{"compound": "Si", "system": "iodine substitutional, charge state +1, free-carrier scattering neglected, defect concentration 1 × 10²⁰ cm⁻³", "method": "HSE06 (partly with r²SCAN force constants) + T-matrix and Boltzmann transport", "remark": "the same calculation in r2SCAN missed its lab check on dopants that give free carriers; rough, as its electronic state depends on the k-points", "lattice thermal conductivity at 300 K (free paths limited by boundaries to 20 nm) [W/(m K)]": 12.7, "lattice thermal conductivity at 300 K (free paths limited by boundaries to 100 nm) [W/(m K)]": 22.3, "lattice thermal conductivity at 300 K (free paths limited by boundaries to 1000 nm) [W/(m K)]": 30.8}
{"compound": "4H-SiC", "space_group": "P6_3mc, #186", "system": "platinum dopant on a silicon site, 4H polytype, hexagonal silicon site, q = -1, 3 unpaired spins, without phonon-carrier scattering, orientation-averaged", "method": "HSE06 (partly with r²SCAN force constants) + T-matrix and Boltzmann transport", "remark": "the same calculation in r2SCAN missed its lab check on dopants that give free carriers; the defect's scattering is probably a little low; leaves out scattering by the defect's spin or reorientation; rough, as it's largely extrapolated to long waves; from a small supercell, whose images affect the defect strongly", "lattice thermal conductivity at 300 K (1e21 defects/cm³) [W/(m K)]": 37.3}
{"compound": "ZnInGaO4 (zinc indium gallium oxide)", "space_group": "R3m, #160", "system": "chromium dopant on an indium site, ordered structure, neutral defect, 3 unpaired electrons, directionally averaged", "method": "r²SCAN + T-matrix and Boltzmann transport", "remark": "this method missed its lab check; leaves out scattering by the defect's spin or reorientation; the real, disordered material conducts heat much less well", "lattice thermal conductivity at 300 K (1e17 defects/cm³) [W/(m K)]": 24.8, "lattice thermal conductivity at 300 K (1e18 defects/cm³) [W/(m K)]": 24.7, "lattice thermal conductivity at 300 K (1e19 defects/cm³) [W/(m K)]": 24.6, "lattice thermal conductivity at 300 K (1e20 defects/cm³) [W/(m K)]": 23.3, "lattice thermal conductivity at 300 K (1e21 defects/cm³) [W/(m K)]": 17.5}
{"compound": "beta-Ga2O3", "space_group": "C2/m", "system": "H on O's site, threefold (two tetrahedral Ga neighbors) O site, charge +1, no free-carrier scattering, 1e20 defects/cm³, averaged over directions", "method": "PBEsol (partly with r²SCAN force constants) + T-matrix and Boltzmann transport", "remark": "the same calculation in r2SCAN missed its lab check on dopants that give free carriers", "lattice thermal conductivity at 300 K (with only the defect's mass change) [W/(m K)]": 16.8}
{"compound": "AlN (aluminum nitride)", "system": "carbon dopant on a nitrogen site, charge state -1, free-carrier scattering neglected, defect concentration 1 × 10²⁰ cm⁻³", "method": "PBEsol (partly with r²SCAN force constants) + T-matrix and Boltzmann transport", "remark": "the same calculation in r2SCAN missed its lab check on dopants that give free carriers; the defect's scattering is probably a little low; the change in the bonds probably reaches beyond the atoms calculated", "lattice thermal conductivity at 300 K (perpendicular to c) [W/(m K)]": 280, "lattice thermal conductivity at 300 K (along c) [W/(m K)]": 252}
{"compound": "AlAs (aluminum arsenide)", "system": "chlorine dopant on an arsenic site, charge state +2, free-carrier scattering neglected, defect concentration 1 × 10²⁰ cm⁻³", "method": "r²SCAN + T-matrix and Boltzmann transport", "remark": "this method missed its lab check on dopants that give free carriers; the defect's scattering is probably a little low; rough, as an atom is too loosely held to be harmonic", "lattice thermal conductivity at 300 K (with only the defect's force-constant change) [W/(m K)]": 29.7}
{"compound": "zinc-blende InP", "space_group": "F-43m", "system": "S on P's site, charge +1, no free-carrier scattering, 1e20 defects/cm³", "method": "r²SCAN + T-matrix and Boltzmann transport", "remark": "this method missed its lab check on dopants that give free carriers; the defect's scattering is probably a little low", "lattice thermal conductivity at 300 K (free paths limited by boundaries to 20 nm) [W/(m K)]": 4.65, "lattice thermal conductivity at 300 K (free paths limited by boundaries to 100 nm) [W/(m K)]": 12.1, "lattice thermal conductivity at 300 K (free paths limited by boundaries to 1000 nm) [W/(m K)]": 27.8}
{"compound": "alpha-Al2O3", "space_group": "R-3c, #167", "system": "tin dopant on an aluminum site, -1 charge state, 1 × 10²⁰ defects per cm³, excluding scattering by free carriers, isotropic average", "method": "r²SCAN + T-matrix and Boltzmann transport", "remark": "this method missed its lab check on dopants that give free carriers; may not be converged in the phonon mesh", "lattice thermal conductivity at 300 K (with only the defect's mass change) [W/(m K)]": 30.2}
{"compound": "InAs (indium arsenide)", "system": "selenium dopant on an arsenic site, charge state +1, free-carrier scattering neglected, defect concentration 1 × 10²⁰ cm⁻³", "method": "PBEsol (partly with r²SCAN force constants) + T-matrix and Boltzmann transport", "remark": "the same calculation in r2SCAN missed its lab check on dopants that give free carriers; the host's gap nearly or wholly closes in this functional", "lattice thermal conductivity at 300 K (with only the defect's mass change) [W/(m K)]": 20.8}
{"compound": "AlSb", "space_group": "F-43m", "system": "B on Sb's site, charge -2, no free-carrier scattering, 1e20 defects/cm³", "method": "PBEsol (partly with r²SCAN force constants) + T-matrix and Boltzmann transport", "remark": "the same calculation in r2SCAN missed its lab check on dopants that give free carriers", "lattice thermal conductivity at 300 K (with only the defect's mass change) [W/(m K)]": 26.3}
{"compound": "β-Si3N4", "space_group": "P6_3/m, #176", "system": "arsenic dopant on a silicon site, defect charge -1, off-center As resembling an interstitial next to a vacancy, scattering by free carriers excluded, mean over crystal directions", "method": "HSE06 (partly with r²SCAN force constants) + T-matrix and Boltzmann transport", "remark": "the same calculation in r2SCAN missed its lab check on dopants that give free carriers; the defect's scattering is probably a little low; may not be converged in the phonon mesh; this method makes the pure crystal's conductivity far too high", "lattice thermal conductivity at 300 K (1e17 defects/cm³) [W/(m K)]": 204, "lattice thermal conductivity at 300 K (1e18 defects/cm³) [W/(m K)]": 198, "lattice thermal conductivity at 300 K (1e19 defects/cm³) [W/(m K)]": 162, "lattice thermal conductivity at 300 K (1e20 defects/cm³) [W/(m K)]": 81.9, "lattice thermal conductivity at 300 K (1e21 defects/cm³) [W/(m K)]": 30.9}
{"compound": "cubic diamond (C)", "system": "selenium substitutional, charge state +2, free-carrier scattering neglected, defect concentration 1 × 10²⁰ cm⁻³", "method": "r²SCAN + T-matrix and Boltzmann transport", "remark": "this method missed its lab check on dopants that give free carriers", "lattice thermal conductivity at 300 K (free paths limited by boundaries to 20 nm) [W/(m K)]": 63.5, "lattice thermal conductivity at 300 K (free paths limited by boundaries to 100 nm) [W/(m K)]": 172, "lattice thermal conductivity at 300 K (free paths limited by boundaries to 1000 nm) [W/(m K)]": 325}
{"compound": "monoclinic ZrO2", "space_group": "P2_1/c, #14", "system": "isotropic average", "method": "HSE06 (partly with r²SCAN force constants) + Boltzmann transport (3- and 4-phonon and isotope scattering)", "remark": "not checked against measurements; the host's anharmonic force constants fit less well than usual", "lattice thermal conductivity at 300 K (free paths limited by boundaries to 20 nm) [W/(m K)]": 5.13, "lattice thermal conductivity at 300 K (free paths limited by boundaries to 100 nm) [W/(m K)]": 7.67, "lattice thermal conductivity at 300 K (free paths limited by boundaries to 1000 nm) [W/(m K)]": 10.2}
{"compound": "zincblende BAs", "system": "silicon dopant on a boron site, charge state +1, free-carrier scattering neglected", "method": "r²SCAN + T-matrix and Boltzmann transport", "remark": "this method missed its lab check on dopants that give free carriers", "lattice thermal conductivity at 300 K (1e17 defects/cm³) [W/(m K)]": 1440, "lattice thermal conductivity at 300 K (1e18 defects/cm³) [W/(m K)]": 1330, "lattice thermal conductivity at 300 K (1e19 defects/cm³) [W/(m K)]": 842, "lattice thermal conductivity at 300 K (1e20 defects/cm³) [W/(m K)]": 303, "lattice thermal conductivity at 300 K (1e21 defects/cm³) [W/(m K)]": 107}
{"compound": "tetragonal GeO2", "system": "yttrium dopant on a germanium site, charge state -1, free-carrier scattering neglected, defect concentration 1 × 10²⁰ cm⁻³", "method": "PBEsol (partly with r²SCAN force constants) + T-matrix and Boltzmann transport", "remark": "the same calculation in r2SCAN missed its lab check on dopants that give free carriers; the defect's scattering is probably a little low; rough, as an atom is too loosely held to be harmonic", "lattice thermal conductivity at 300 K (perpendicular to c) [W/(m K)]": 29.0, "lattice thermal conductivity at 300 K (along c) [W/(m K)]": 46.6}
{"compound": "cubic In2O3", "system": "copper dopant on an indium site, In site with S6 symmetry, neutral charge state, 2 unpaired electrons, defect concentration 1×10²⁰ cm⁻³", "method": "PBEsol (partly with r²SCAN force constants) + T-matrix and Boltzmann transport", "remark": "the same calculation in r2SCAN missed its lab check; leaves out scattering by the defect's spin or reorientation", "lattice thermal conductivity at 300 K (free paths limited by boundaries to 20 nm) [W/(m K)]": 3.47, "lattice thermal conductivity at 300 K (free paths limited by boundaries to 100 nm) [W/(m K)]": 5.81, "lattice thermal conductivity at 300 K (free paths limited by boundaries to 1000 nm) [W/(m K)]": 9.78}
{"compound": "zinc-blende GeSi", "space_group": "F-43m", "system": "Sn on Si's site, ordered model, neutral", "method": "HSE06 (partly with r²SCAN force constants) + T-matrix and Boltzmann transport", "remark": "the same calculation in r2SCAN missed its lab check; the real, disordered material conducts heat much less well", "lattice thermal conductivity at 300 K (1e17 defects/cm³) [W/(m K)]": 132, "lattice thermal conductivity at 300 K (1e18 defects/cm³) [W/(m K)]": 126, "lattice thermal conductivity at 300 K (1e19 defects/cm³) [W/(m K)]": 100, "lattice thermal conductivity at 300 K (1e20 defects/cm³) [W/(m K)]": 55.1, "lattice thermal conductivity at 300 K (1e21 defects/cm³) [W/(m K)]": 21.5}
{"compound": "rutile SnO2", "space_group": "P42/mnm", "system": "Y on Sn's site, charge -1, no free-carrier scattering, 1e20 defects/cm³, averaged over directions", "method": "HSE06 (partly with r²SCAN force constants) + T-matrix and Boltzmann transport", "remark": "the same calculation in r2SCAN missed its lab check on dopants that give free carriers", "lattice thermal conductivity at 300 K (with only the defect's mass change) [W/(m K)]": 46.4}
{"compound": "InN (indium nitride)", "system": "hydrogen dopant on a nitrogen site, direction-averaged, defect charge +2, carrier-phonon scattering not included", "method": "PBEsol (partly with r²SCAN force constants) + T-matrix and Boltzmann transport", "remark": "the same calculation in r2SCAN missed its lab check on dopants that give free carriers; the defect's scattering is probably a little low; the host's gap nearly or wholly closes in this functional; rough, as an atom is too loosely held to be harmonic", "lattice thermal conductivity at 300 K (1e17 defects/cm³) [W/(m K)]": 111, "lattice thermal conductivity at 300 K (1e18 defects/cm³) [W/(m K)]": 107, "lattice thermal conductivity at 300 K (1e19 defects/cm³) [W/(m K)]": 82.3, "lattice thermal conductivity at 300 K (1e20 defects/cm³) [W/(m K)]": 38.8, "lattice thermal conductivity at 300 K (1e21 defects/cm³) [W/(m K)]": 13.7}
{"compound": "GaN (gallium nitride)", "system": "titanium dopant on a gallium site, charge state +1, free-carrier scattering neglected, defect concentration 1 × 10²⁰ cm⁻³", "method": "r²SCAN + T-matrix and Boltzmann transport", "remark": "this method missed its lab check on dopants that give free carriers; the defect's scattering is probably a little low", "lattice thermal conductivity at 300 K (perpendicular to c) [W/(m K)]": 181, "lattice thermal conductivity at 300 K (along c) [W/(m K)]": 177}
{"compound": "c-BN", "system": "yttrium dopant on a boron site, neutral charge state", "method": "PBEsol (partly with r²SCAN force constants) + T-matrix and Boltzmann transport", "remark": "the same calculation in r2SCAN missed its lab check; from a small supercell, whose images affect the defect strongly", "lattice thermal conductivity at 300 K (1e17 defects/cm³) [W/(m K)]": 862, "lattice thermal conductivity at 300 K (1e18 defects/cm³) [W/(m K)]": 823, "lattice thermal conductivity at 300 K (1e19 defects/cm³) [W/(m K)]": 651, "lattice thermal conductivity at 300 K (1e20 defects/cm³) [W/(m K)]": 278, "lattice thermal conductivity at 300 K (1e21 defects/cm³) [W/(m K)]": 65.8}
{"compound": "GaAs (gallium arsenide)", "system": "hydrogen dopant on an arsenic site, charge state +2, off-center H, free-carrier scattering neglected, defect concentration 1×10²⁰ cm⁻³", "method": "r²SCAN + T-matrix and Boltzmann transport", "remark": "this method missed its lab check on dopants that give free carriers; the defect's scattering is probably a little low; rough, as an atom is too loosely held to be harmonic", "lattice thermal conductivity at 300 K (with only the defect's force-constant change) [W/(m K)]": 14.0}
{"compound": "MgO", "space_group": "Fm-3m", "system": "Fe on Mg's site, charge +1, 5 unpaired electrons, no free-carrier scattering, 1e20 defects/cm³", "method": "HSE06 (partly with r²SCAN force constants) + T-matrix and Boltzmann transport", "remark": "the same calculation in r2SCAN missed its lab check on dopants that give free carriers; the defect's scattering is probably a little low; leaves out scattering by the defect's spin or reorientation", "lattice thermal conductivity at 300 K (with only the defect's force-constant change) [W/(m K)]": 51.7}
{"compound": "baddeleyite-type HfO2", "system": "hydrogen dopant on an oxygen site, 3-fold O site, q = +1, no phonon-carrier scattering, isotropic average", "method": "r²SCAN + T-matrix and Boltzmann transport", "remark": "this method missed its lab check on dopants that give free carriers; the defect's scattering is probably a little low; the host's anharmonic force constants fit less well than usual", "lattice thermal conductivity at 300 K (1e17 defects/cm³) [W/(m K)]": 13.0, "lattice thermal conductivity at 300 K (1e18 defects/cm³) [W/(m K)]": 13.0, "lattice thermal conductivity at 300 K (1e19 defects/cm³) [W/(m K)]": 12.9, "lattice thermal conductivity at 300 K (1e20 defects/cm³) [W/(m K)]": 12.0, "lattice thermal conductivity at 300 K (1e21 defects/cm³) [W/(m K)]": 8.32}
{"compound": "ZnO (zinc oxide)", "system": "scandium dopant on a zinc site, +1 charge state, 1 × 10²⁰ defects per cm³, excluding scattering by free carriers, isotropic average", "method": "r²SCAN + T-matrix and Boltzmann transport", "remark": "this method missed its lab check on dopants that give free carriers", "lattice thermal conductivity at 300 K (with only the defect's mass change) [W/(m K)]": 46.7}